crystal, case, functional, open-circuit longitudinal sound velocity along the c axis [km s⁻¹]
Ca/Sn co-substituted wurtzite AlN with cation-site fractions of 25% Ca and 25% Sn, "stress-free, one quasi-random Al24Ca12Sn12N48 cell", r2SCAN+rVV10, 7.52